Task: estimate the harmonic transition-state theory on r2SCAN+rVV10//rev-vdW-DF2 result for the reaction RuCp2* → Ru(Cp)* + (Cp)* on Ru(0001) precovered with 7.5 H per nm² (1.59 nm² cell) (remark: the same calculation in rev-vdW-DF2 missed its lab check on clean surfaces' barriers; DFT didn't follow the whole path; may be too fast, as any rise to the separated fragments isn't counted).
Answer: base-10 logarithm of the forward reaction rate constant in s⁻¹ at 200 °C -2.2, base-10 logarithm of the forward reaction rate constant in s⁻¹ at 300 °C 0.4, base-10 logarithm of the forward reaction rate constant in s⁻¹ at 400 °C 2.2 and decadic logarithm of the reactive sticking coefficient at 300 °C in the absence of blocking by the layer -3.9

Q: What does harmonic transition-state theory on RPBE//rev-vdW-DF2 give for CH3CCH* dissociation to CH2CCH* + H* at the (110) surface of molybdenum?
A: The base-10 logarithm of the forward reaction rate constant in s⁻¹ at 200 °C is 6.0, the base-10 logarithm of the forward reaction rate constant in s⁻¹ at 300 °C is 7.2, the base-10 logarithm of the forward reaction rate constant in s⁻¹ at 400 °C is 8.1, the log₁₀(k_−1/s⁻¹), reverse step, per site with θ = 1 for each reacting adsorbate, T = 300 °C is 8.2 and the log₁₀ of the surface reaction probability per collision from the gas phase at 300 °C is 0.0.